| crystal | system | method | remark | initial-state Ga 1s core-level shift (CLS) from the mean Ga binding energy in the defect-free film [eV] | initial-state Ga 1s core-level shift (CLS) from the same atom's binding energy in the pristine structure [eV] |
|---|---|---|---|---|---|
| a-InGaZnO4 at a low density of 5.24 g/cm³ | Ga atom (bonded to 4 O; 3.01 Å from the defect) at interstitial H (charge -1; as H on metal; nearest metals In at 1.8 Å, In at 2.8 Å, Ga at 3.0 Å, Zn at 3.2 Å and In at 3.3 Å) | r2SCAN | not checked against measurements; a learned potential made the glass; usually not the lowest form at this charge; includes a lasting rearrangement of the glass; without the cell's charged background, about 0.2 eV higher per unit of positive charge; with the core hole its sign may differ | -0.01 | -0.01 |